DFT results

Q: What does r2SCAN+rVV10 give for an unsupported 8-cation-layer (101) slab cleaved from ferroelectric o-HfO₂ (Pca21) (polar axis c, with 1 × (O replaced by 2 Cl) on each face per 36 Å² cell, faces named by its polarization as cut) (remark: not checked against measurements; the film left that phase as it relaxed, and what it became depends on the search)?
A: The ⟨q_Bader⟩ of cations in cation layer 7 (numbered from the surface that P points to) is 2.64 e and the ⟨q_Bader⟩ of cations in cation layer 8 (numbered from the surface that P points to) is 2.59 e.

Q: What does r2SCAN-D4//ωB97X-D3(BJ) give for gaseous InF3(CO) (name: carbonyltrifluoroindium) (remark: not checked against measurements; the ion is at best metastable)?
A: The electron affinity (adiabatic) is 2.24 eV and the VDE of the anion is 3.26 eV.

Q: What does GGA-PBEsol give for Pca2_1 ZrO₂:(Gd,Sc) with 6.25% Gd and 6.25% Sc on the cation sublattice and 3.12% charge-compensating V_O on the O sublattice (stress-free, one quasi-random Zr28Gd2Sc2O62 cell) (remark: not checked against measurements; a more distorted form of the stress-free polar phase is lower)?
A: The unit-cell parameter a is 5.254 Å, the b-axis lattice parameter is 5.067 Å and the lattice constant c is 5.113 Å.

Q: What does harmonic transition-state theory on r2SCAN+rVV10//rev-vdW-DF2 give for Al(CH₃)₃F(ads) + TiF₃(ads) → Al(CH₃)₂F(ads) + Ti(CH₃)F₃(ads) on Al-terminated γ-TiAl(110) (remark: the same calculation in rev-vdW-DF2 missed its lab check on barriers; the slab's lower magnetic state isn't used)?
A: The log10 of the site-normalized backward rate constant in s⁻¹ at unit coverages, 300 °C is -0.6.

Task: estimate the r2SCAN + harmonic transition-state theory result for a Si dangling bond (backed by two Si and one Ge, a model of the Pb1 centre) near the interface of SiO2 on Si0.75Ge0.25(001) strained to Si (1.0 Å into the Si0.75Ge0.25 from interface 1, total charge 0, reaction: Si-H + H2O → Si-OH + H2) (remark: one path at one site in one model; only H's modes are counted; no tunnelling; not checked against measurements).
Answer: KIE (kH/kD) of the forward reaction at 125 °C 4.1 and KIE (kH/kD) of the forward reaction at 400 °C 2.6

Q: What does r²SCAN give for a Ga atom (neighbours O at 1.79, 1.84 and 1.91 Å; nearest metal Ga at 2.85 Å; 1.88 Å from the defect) with the most spin in its sphere at an O vacancy (charge +1; the missing O was bonded to 2 Ga; nearest metals Ga at 1.7 Å, Ga at 1.9 Å, Ga at 2.6 Å, In at 3.3 Å and In at 3.6 Å) in amorphous InGaO_x (In/Ga = 1/2) (remark: not checked against measurements; a learned potential made the glass; this method's Ga and In couplings were 30 to 70% too small in two measured radicals; the isotropic part lacks core polarization; this form is never the stable one in HSE06)?
A: The ⁶⁹Ga Fermi-contact hyperfine constant is 1144 MHz, the ⁶⁹Ga hyperfine tensor eigenvalue closest to zero is 1080 MHz, the gallium-69 principal hyperfine parameter A of intermediate magnitude is 1084 MHz and the ⁶⁹Ga hyperfine principal value (largest in magnitude) is 1268 MHz.

Q: What does HSE06 + Boltzmann transport with a constant mean free path give for filled beta-Mn-type Mo₃Pt₂N (r2SCAN structure) (remark: the same calculation in r2SCAN missed its lab check)?
A: The ordinary Hall coefficient R0 in the weak-field limit at 295 K (negative for electron-like carriers) is 18.0 ×10⁻¹⁰ m³/C.

Q: What does LAK on r2SCAN geometries give for bulk SiGe (F-43m) in which 3.7% of the germanium sites are occupied by phosphorus (impurity density 8.7×10²⁰ cm⁻³) (ordered alloy, periodic array of neutral dopants, at the undoped r2SCAN lattice, no spin-orbit coupling) (remark: not checked against measurements)?
A: The free-electron density normalized to the dopant density (n/N_dop) is 1.